Computed values

| Crystal | Space group | Case | Functional | Remark | Substitution energy E_sub [eV] |
|---|---|---|---|---|---|
| MgPbSSe | P-6m2 | Te substituting for S (next to 6 Mg), 1 in 8 | r²SCAN+rVV10 | - | 1.21 |
| Ba2Pd6BAs | R-3m | C substituting for B, 1 in 4 | SevenNet-0 (machine-learned potential) | - | 1.73 |
| triclinic VHf2NbC4 | No. 2 | Cl atom occupying a C lattice site (next to 3 Hf, 1 Nb and 2 V), 1 out of 16 | r²SCAN | - | 0.16 |
| AlB2-type ScB2 | - | Na atom occupying a Sc lattice site, 1 out of 8 | GGA-PBEsol | - | 4.33 |
| hexagonal Zn2Mo3O8 | No. 186 | Sn atom occupying a Mo lattice site, 1 out of 6 | GGA-PBEsol | doubtful: the cells may differ in a second way, such as a distortion that only some of them made, so their differences needn't come from the stated change | 2.32 |
| tetragonal InBi | No. 129 | Ru atom occupying an In lattice site, 1 out of 16 | HSE | doubtful | 1.33 |
| D022 NbPd3 | I4/mmm | Ge substituting for Nb, 1 in 9 | HSE | - | 0.42 |
| tetragonal YCoC | No. 131 | N atom occupying a C lattice site, 1 out of 8 | GGA-PBEsol | - | -2.30 |
| tetragonal InAl3P4 | No. 115 | Hg atom occupying an Al lattice site (site 1 of 2), 1 out of 12 | DFT-LDA | doubtful: it includes the strain energy of another functional's geometry | 2.26 |
| monoclinic TaZn2Al5 | No. 12 | Hf atom occupying a Ta lattice site, 1 out of 4 | r²SCAN | - | -0.48 |
| rhombohedral GeAs2Te4 | No. 166 | Re atom occupying a Te lattice site (3-fold site), 1 out of 16 | r²SCAN+rVV10 | doubtful | 1.60 |
| tetragonal RuIr2Co | No. 119 | Ag atom occupying an Ir lattice site (site 1 of 2), 1 out of 16 | BLYP | doubtful: it includes the strain energy of another functional's geometry | 1.71 |